[r2SCAN+rVV10//rev-vdW-DF2] SiH₂I₂* → SiH₂I* + I* step on a CoSi(100) slab with Co/Si termination and 0.6 iPr-dad per nm² already adsorbed, 1.56 nm² cell, iPr-dad: 1,4-diisopropyl-1,4-diazabutadiene (remark: the same calculation in rev-vdW-DF2 missed its lab check on clean surfaces' barriers; the energy of spin polarization is rev-vdW-DF2's; the slab's lower magnetic state isn't used): reverse reaction barrier with respect to separately adsorbed products = 0.93 eV
[PBEsol on HSE06 geometries] monoclinic zirconia (P2₁/c, monoclinic), Ni replacing Zr (Ni_Zr), charge 0, spin 1, about C1 symmetry, nucleus: Zr with 7 O at 2.05 to 2.28 Å, 3.87 Å from the atom with the most spin (remark: hardly checked against measurements for such a metal; a lower, rearranged state exists; not a gapped ground state in this method; the isotropic part lacks core polarization): Zr-91 spin-dipolar hyperfine constant A_dip (A∥ = A_iso + 2A_dip) = -0.18 MHz
[r2SCAN+rVV10 on rescaled rev-vdW-DF2 geometries] diffusion of subsurface S toward the Si/Ti-terminated Ti₅Si₃(0001) surface, areal density 2.1 S atoms/nm², from the strongest binding site no more than 2.15 Å below the surface to the strongest one on it (remark: not checked against measurements; the slab may have a lower magnetic state): overall activation barrier E_a (not ZPE-corrected) = 2.90 eV
[hybrid DFT (HSE06)] amorphous HfO2 on amorphous Al2O3, O atom (bonded to 1 Al at 1.80 Å and 3 Hf at 2.21 to 2.33 Å; 2.6 Å from the defect's centre; 1.5 Å into the amorphous HfO2 from the interface) at interstitial H (charge -1; 0.1 Å into the amorphous HfO2 from the interface) in a stack (remark: one small model of the interface; includes a wider rearrangement of the stack): ground-state intrinsic atomic orbital charge q_IAO of O = -0.84 e
[LAK on r2SCAN geometries] amorphous InZnO_x (In/Zn = 1/1), Zn atom (neighbours O at 1.90, 1.92 and 2.01 Å; H at 1.66 Å; nearest metal Zn at 2.98 Å; 1.66 Å from the defect) at an O vacancy holding two H (charge +2; as one H on metal and a hydroxyl; the missing O was bonded to 3 In and 1 Zn; nearest metals Zn at 1.8 Å, In at 2.2 Å, In at 2.3 Å, In at 2.8 Å and In at 3.0 Å) (remark: such values missed their lab check; a learned potential made the glass; the sign means little, as η is near 1): QCC C_Q for Zn-67 = 17.4 MHz, quadrupole asymmetry parameter η = 0.93
[ωB97X-D3(BJ)] the gas-phase ligand exchange Sc(C2H5)Br2 + Zn(C2H5)2 → Sc(C2H5)2Br + Zn(C2H5)Br: ΔS of reaction at 1 bar and 298 K = -4.7 J/(mol K), vibrational zero-point term in Δ_rH = -3.6 kJ mol⁻¹
[ωB97M-V//ωB97X-D3(BJ)] the gas-phase ligand exchange Cu(hfac)(cod) + BH3 → CuH(cod) + BH2OC(CF3)(CHC(CF3)(O)), cod: 1,5-cyclooctadiene, hfac: hexafluoroacetylacetonate: quantum tunnelling correction factor at 100 °C from the Eckart model for the highest transition state = 1, quantum tunnelling correction factor at 200 °C from the Eckart model for the highest transition state = 1, quantum tunnelling correction factor at 300 °C from the Eckart model for the highest transition state = 1, quantum tunnelling correction factor at 400 °C from the Eckart model for the highest transition state = 1
[hybrid DFT (HSE06)] Pb2ZrTiO6 (R3m), Fe on Ti's site (remark: a further charge may be stable; this method missed its lab check): max. stable charge state q = 1 e
[harmonic transition-state theory on rev-vdW-DF2] SiH₄(ad) → SiH₃(ad) + H(ad) on RuSi(110) (CsCl prototype, Ru/Si-terminated) with CO precoverage 6.2 nm⁻², slab area 0.97 × 10⁻¹⁴ cm² per cell (remark: this method missed its lab check on clean surfaces' barriers): log10 of the reverse rate constant in s⁻¹ at 300 °C, per site at unit coverages = 4.8, log10 of the reactive sticking coefficient at 300 °C, neglecting site blocking by the layer = -0.4
[DFT (PBEsol)] layered hexagonal (held flat) AlN with Mg on 8.33% of the cation sites and Sn on 8.33% of the cation sites, stress-free, one quasi-random Al40Mg4Sn4N48 cell (remark: not checked against measurements): a = 3.351 Å, c lattice parameter = 4.251 Å
[LAK on r2SCAN geometries] amorphous indium gallium zinc oxide with an atomic ratio of In:Ga:Zn = 2:3:1, H atom (neighbours Ga at 1.57 Å (which has 3 O); nearest O at 2.49 and 2.64 Å) at an O vacancy with one H 6.0 Å away (charge 0; as H on metal; the missing O was bonded to 1 In and 2 Ga; the metals nearest to the vacant site are In at 2.0 Å, Zn at 2.2 Å, Ga at 2.5 Å, Ga at 3.0 Å and In at 3.1 Å) (remark: not checked against measurements; a learned potential made the glass; this form is never the stable one in HSE06): isotropic part of the ¹H hyperfine tensor = 3.7 MHz, smallest-magnitude eigenvalue of the ¹H hyperfine matrix = 2.9 MHz, A_mid(¹H) (hyperfine principal value of intermediate magnitude) = 3.1 MHz, strongest principal hyperfine coupling to the hydrogen-1 nucleus = 5.1 MHz
[DFT (r2SCAN)] polar orthorhombic (Pca21) Hf0.5Zr0.5O2 with Mg on 6.25% of the cation sites and compensating vacancies on 3.12% of the O sites, (111) film at +2% biaxial strain, one quasi-random Hf15Zr15Mg2O62 cell, uniform polarization reversal with the polar and spacer layers swapping roles (remark: not checked against measurements): barrier height for polarization switching = 38.4 meV per formula unit, reaction energy of polarization switching, E_final − E_initial, without dopant rearrangement = 27.9 meV per formula unit, half of the polarisation reversal 2P_s along the c-axis = 39.0 μC/cm²
[DFT (r2SCAN)] wurtzite aluminum nitride (P6₃mc, hexagonal), Ag replacing Al (Ag_Al), total magnetic moment 3 μB for q = +1 and 2 μB for q = 0 (remark: this method missed its lab check): E(0/+1) - E_VBM = 0.59 eV, E_CBM - E(0/+1) = 4.31 eV
[ωB97M-V/SMD//B3LYP-D4] SiO₂ cluster model Si(OH)₂F-OSi(OH)₃ in the intermediate state of its Si–O bond-breaking reaction with F⁻ in water, 2 further explicit waters, etchant at 1 mol/L, associative path; at this point: adduct: Wiberg bond index of the Si–O bond to the leaving group = 0.66, IAO partial charge of the central Si = 1.95 e, IAO-derived partial atomic charge on the O being displaced = -1.03 e
[rev-vdW-DF2] the reaction Hf(NH2)I3* → Hf(HI)(NH)I2* on Hf/N-terminated HfN(100) (remark: this method puts whole depositions too far uphill): energy of reaction with all species adsorbed separately = 2.38 eV
[RPBE//rev-vdW-DF2] the reaction AlH2Cl* → AlH2* + Cl* on Al/Cu-terminated θ-CuAl2(101): forward activation barrier from the adsorbed reactant = 0.33 eV, energy of the activated complex relative to the reactant in the gas phase = -0.71 eV